Computed values

Calculations on TiFePt₂ (No. 139) with PET-OMat-S (machine-learned potential) yield an arithmetic mean of the Voigt and Reuss shear moduli of 97.44 GPa, a VRH Young's modulus of 243.2 GPa, an elastic stiffness coefficient c11 of 230.5 GPa, an elastic stiffness coefficient c12 of 128.3 GPa, an elastic stiffness coefficient c13 of 107.8 GPa and an elastic stiffness coefficient c33 of 301.9 GPa.

With MACE-MPA-0 (machine-learned potential), we obtain for MgBi₂O₆ (No. 162) an arithmetic mean of the Voigt and Reuss shear moduli of 38.98 GPa, a VRH Young's modulus of 103.5 GPa, an elastic stiffness coefficient c11 of 190.9 GPa, an elastic stiffness coefficient c12 of 105.9 GPa, an elastic stiffness coefficient c13 of 59.16 GPa and an elastic stiffness coefficient c33 of 116.4 GPa.

With PET-OMat-S (machine-learned potential), we obtain for Ge₆Si₃C (No. 119) an arithmetic mean of the Voigt and Reuss shear moduli of 52.76 GPa, a VRH Young's modulus of 128.7 GPa, an elastic stiffness coefficient c11 of 151.7 GPa, an elastic stiffness coefficient c12 of 29.71 GPa, an elastic stiffness coefficient c13 of 49.08 GPa and an elastic stiffness coefficient c33 of 129.8 GPa.

Calculations on gold monosulfide (No. 12) with DFT (LDA) (remark: doubtful: it relaxed to a cell whose proportions differ from the given one's by over 8%) yield an arithmetic mean of the Voigt and Reuss shear moduli of 13.02 GPa, a VRH Young's modulus of 35.71 GPa, a ΔE (vs. P21/c phase) of -1.87 meV atom⁻¹ and a Poisson's ratio (Voigt–Reuss–Hill average) of 0.372.

With PET-OMAD-S (machine-learned potential), we obtain for BaAg2Ga (R-3m) an arithmetic mean of the Voigt and Reuss shear moduli of 16.37 GPa, a VRH Young's modulus of 43.70 GPa, an elastic stiffness coefficient c11 of 84.83 GPa, an elastic stiffness coefficient c12 of 43.85 GPa, an elastic stiffness coefficient c13 of 22.43 GPa and an elastic stiffness coefficient c33 of 61.89 GPa.

With PET-OMAD-S (machine-learned potential), we obtain for Rb₄KNaSb₂ (No. 187) an arithmetic mean of the Voigt and Reuss shear moduli of 6.90 GPa, a VRH Young's modulus of 17.46 GPa, an elastic stiffness coefficient c11 of 23.49 GPa, an elastic stiffness coefficient c12 of 9.86 GPa, an elastic stiffness coefficient c13 of 5.60 GPa and an elastic stiffness coefficient c33 of 22.75 GPa.

With MACE-MPA-0 (machine-learned potential), we obtain for Ba₃CaSn₂O₉ (No. 164) an arithmetic mean of the Voigt and Reuss shear moduli of 48.84 GPa, a VRH Young's modulus of 126.0 GPa, an elastic stiffness coefficient c11 of 159.3 GPa, an elastic stiffness coefficient c12 of 63.64 GPa, an elastic stiffness coefficient c13 of 74.54 GPa and an elastic stiffness coefficient c33 of 154.2 GPa.

Calculations on Nb₂MoIrO₈ (No. 44) with PET-OMat-S (machine-learned potential) yield an arithmetic mean of the Voigt and Reuss shear moduli of 85.32 GPa, a VRH Young's modulus of 224.5 GPa, a Poisson's ratio (Voigt–Reuss–Hill average) of 0.316, a longitudinal sound speed in the polycrystalline material of 6.790 km s⁻¹, a polycrystalline shear wave velocity of 3.524 km s⁻¹ and an elastic Debye temperature θD of 511.1 K.

With PET-OMat-S (machine-learned potential), we obtain for Mn₂FeAs (No. 216) an arithmetic mean of the Voigt and Reuss shear moduli of 73.12 GPa, a VRH Young's modulus of 193.9 GPa, an elastic stiffness coefficient c11 of 256.2 GPa, an elastic stiffness coefficient c12 of 150.7 GPa, an elastic stiffness coefficient c44 of 91.01 GPa and a Poisson's ratio (Voigt–Reuss–Hill average) of 0.326.

With SevenNet-l3i5 (machine-learned potential), we obtain for CoNi₅Te₈ (No. 216) an arithmetic mean of the Voigt and Reuss shear moduli of 20.04 GPa, a VRH Young's modulus of 55.97 GPa, an elastic stiffness coefficient c11 of 123.9 GPa, an elastic stiffness coefficient c12 of 73.47 GPa, an elastic stiffness coefficient c44 of 17.19 GPa and a Poisson's ratio (Voigt–Reuss–Hill average) of 0.397.

With MACE-MPA-0 (machine-learned potential), we obtain for Hf₂FeSi (No. 119) an arithmetic mean of the Voigt and Reuss shear moduli of 56.03 GPa, a VRH Young's modulus of 147.7 GPa, a ΔE (vs. Cmcm phase) of -14.39 meV atom⁻¹ and a Poisson's ratio (Voigt–Reuss–Hill average) of 0.318.

Calculations on AuAgSn₄ (No. 12) with PET-OMat-S (machine-learned potential) yield an arithmetic mean of the Voigt and Reuss shear moduli of 10.84 GPa, a VRH Young's modulus of 30.58 GPa, a ΔE (vs. Imma phase) of 2.42 meV atom⁻¹, a Poisson's ratio (Voigt–Reuss–Hill average) of 0.411, a longitudinal sound speed in the polycrystalline material of 2.902 km s⁻¹ and a polycrystalline shear wave velocity of 1.127 km s⁻¹.

With PET-OMAD-S (machine-learned potential), we obtain for Ti4W5 (P-3m1) an arithmetic mean of the Voigt and Reuss shear moduli of 34.67 GPa, a VRH Young's modulus of 97.93 GPa, an elastic stiffness coefficient c11 of 232.2 GPa, an elastic stiffness coefficient c12 of 159.5 GPa, an elastic stiffness coefficient c13 of 157.4 GPa and an elastic stiffness coefficient c33 of 263.3 GPa.

With MACE-MPA-0 (machine-learned potential), we obtain for Fe₄Co₂PdNi (No. 99) (remark: doubtful: it relaxed to a cell whose proportions differ from the given one's by over 8%) an arithmetic mean of the Voigt and Reuss shear moduli of 58.79 GPa, a VRH Young's modulus of 158.7 GPa, an elastic stiffness coefficient c11 of 228.7 GPa, an elastic stiffness coefficient c12 of 124.3 GPa, an elastic stiffness coefficient c13 of 170.1 GPa and an elastic stiffness coefficient c33 of 200.0 GPa.

Calculations on BaAgBiS₃ (No. 11) with MACE-MPA-0 (machine-learned potential) yield an arithmetic mean of the Voigt and Reuss shear moduli of 19.32 GPa, a VRH Young's modulus of 50.35 GPa, a Poisson's ratio (Voigt–Reuss–Hill average) of 0.303, a longitudinal sound speed in the polycrystalline material of 3.492 km s⁻¹, a polycrystalline shear wave velocity of 1.856 km s⁻¹ and an elastic Debye temperature θD of 205.4 K.

With PET-OMAD-S (machine-learned potential), we obtain for ZrZn₂Sb (No. 119) an arithmetic mean of the Voigt and Reuss shear moduli of 58.21 GPa, a VRH Young's modulus of 145.8 GPa, an elastic stiffness coefficient c11 of 146.2 GPa, an elastic stiffness coefficient c12 of 86.56 GPa, an elastic stiffness coefficient c13 of 60.17 GPa and an elastic stiffness coefficient c33 of 177.2 GPa.

Calculations on Mg₇Ga (No. 187) (keeping the Mg₇Sn lattice) with MACE-MPA-0 (machine-learned potential) yield an arithmetic mean of the Voigt and Reuss shear moduli of 14.67 GPa, a VRH Young's modulus of 37.94 GPa, an elastic stiffness coefficient c11 of 50.01 GPa, an elastic stiffness coefficient c12 of 21.03 GPa, an elastic stiffness coefficient c13 of 18.94 GPa and an elastic stiffness coefficient c33 of 56.89 GPa.

Calculations on Sr₆SnSiO₂ (No. 123) (keeping the Ca₆SnSiO₂ lattice) with SevenNet-l3i5 (machine-learned potential) yield an arithmetic mean of the Voigt and Reuss shear moduli of 43.74 GPa, a VRH Young's modulus of 117.9 GPa, an elastic stiffness coefficient c11 of 186.4 GPa, an elastic stiffness coefficient c12 of 110.4 GPa, an elastic stiffness coefficient c13 of 91.93 GPa and an elastic stiffness coefficient c33 of 204.1 GPa.

With PET-MAD-S 1.6 (machine-learned potential), we obtain for NbVIr₁₀ (No. 12) an arithmetic mean of the Voigt and Reuss shear moduli of 194.2 GPa, a VRH Young's modulus of 472.1 GPa, a Poisson's ratio (Voigt–Reuss–Hill average) of 0.216, a longitudinal sound speed in the polycrystalline material of 5.187 km s⁻¹, a polycrystalline shear wave velocity of 3.123 km s⁻¹ and an elastic Debye temperature θD of 423.0 K.

With DFT (LDA), we obtain for LiSbS (No. 11) an arithmetic mean of the Voigt and Reuss shear moduli of 21.57 GPa, a VRH Young's modulus of 53.78 GPa, a Poisson's ratio (Voigt–Reuss–Hill average) of 0.247, a longitudinal sound speed in the polycrystalline material of 3.995 km s⁻¹, a polycrystalline shear wave velocity of 2.316 km s⁻¹ and an elastic Debye temperature θD of 272.6 K.

Calculations on ordered SrTe₀.₂₅Se₀.₇₅ (No. 123) with SevenNet-0 (machine-learned potential) yield an arithmetic mean of the Voigt and Reuss shear moduli of 19.85 GPa, a VRH Young's modulus of 50.51 GPa, an elastic stiffness coefficient c11 of 57.42 GPa, an elastic stiffness coefficient c12 of 32.05 GPa, an elastic stiffness coefficient c13 of 18.72 GPa and an elastic stiffness coefficient c33 of 79.08 GPa.

With MACE-MPA-0 (machine-learned potential), we obtain for Sn₆Se₅S (No. 189) an arithmetic mean of the Voigt and Reuss shear moduli of 18.92 GPa, a VRH Young's modulus of 49.76 GPa, an elastic stiffness coefficient c11 of 57.27 GPa, an elastic stiffness coefficient c12 of 31.72 GPa, an elastic stiffness coefficient c13 of 37.45 GPa and an elastic stiffness coefficient c33 of 85.87 GPa.

Calculations on TlNa₂Bi (No. 59) with DFT-PBEsol yield an arithmetic mean of the Voigt and Reuss shear moduli of 16.67 GPa, a VRH Young's modulus of 40.76 GPa, a Poisson's ratio (Voigt–Reuss–Hill average) of 0.223, a longitudinal sound speed in the polycrystalline material of 2.595 km s⁻¹ and a polycrystalline shear wave velocity of 1.550 km s⁻¹.

Calculations on Sr3Bi2Se4Te2 (R-3m) (on the lattice of Sr3Bi2S4Te2) with r²SCAN+D3(BJ) yield an arithmetic mean of the Voigt and Reuss shear moduli of 30.29 GPa, a VRH Young's modulus of 77.17 GPa, an elastic stiffness coefficient c11 of 100.1 GPa, an elastic stiffness coefficient c12 of 30.91 GPa and an elastic stiffness coefficient c13 of 42.88 GPa.